Calculated properties

otherwise H-covered diamond(110), reaction H(g) + CH3* → CH4(g) (abstraction by a radical) at a surface C atom, a neighbouring C bears H, 1.07 nm² cell by transition-state theory on ωB97M-V//r²SCAN+rVV10 (remark: r2SCAN+rVV10 missed its lab check on barriers) → log10 r (r in s⁻¹ per free site), from the gas phase at 1 Torr and 700 °C -0.8, log10 r (r in s⁻¹ per free site), from the gas phase at 1 Torr and 900 °C 0.3, log10 r (r in s⁻¹ per free site), from the gas phase at 1 Torr and 1100 °C 1.0